Calculated properties

polar orthorhombic (Pca21) Hf0.5Zr0.5O2 with Gd on 6.25% of the cation sites and F on 3.12% of the anion sites, mechanically free, single Hf15Zr15Gd2O62F2 SQS, monodomain, long axis as 1, polarization as 3, sign of P taken from the fluorite reference / HSE (remark: not checked against measurements) / stiffness coefficient C11 346 GPa / stiffness coefficient C22 396 GPa / stiffness coefficient C33 390 GPa / stiffness coefficient C23 130 GPa / stiffness coefficient C13 100 GPa / stiffness coefficient C12 134 GPa
polar orthorhombic (Pca21) ZrO2 with Ba on 6.25% of the cation sites and compensating vacancies on 3.12% of the O sites, (111) film at -2% biaxial strain, one quasi-random Zr30Ba2O62 cell, single domain, axis 1 the long one and 3 along the polarization as counted from fluorite / GGA-PBEsol (remark: not checked against measurements) / stiffness coefficient C11 353 GPa / stiffness coefficient C22 299 GPa / stiffness coefficient C33 301 GPa / stiffness coefficient C23 92 GPa / stiffness coefficient C13 115 GPa / stiffness coefficient C12 142 GPa
ZnO:S (wurtzite, 2.08% of anion sites substituted), no applied stress or strain, Zn48O47S cell, mono-domain / LDA (remark: not checked against measurements) / stiffness coefficient C11 218 GPa / stiffness coefficient C12 136 GPa / stiffness coefficient C13 121 GPa / stiffness coefficient C33 236 GPa / stiffness coefficient C44 38 GPa
w-Zn0.67Mg0.33O with 2.08% Ti and 2.08% compensating vacancies on the cation sublattice, zero stress, one Zn30Mg16TiO48 special quasirandom structure (SQS), single-domain / r²SCAN (remark: not checked against measurements) / stiffness coefficient C11 195 GPa / stiffness coefficient C12 114 GPa / stiffness coefficient C13 97 GPa / stiffness coefficient C33 168 GPa / stiffness coefficient C44 42 GPa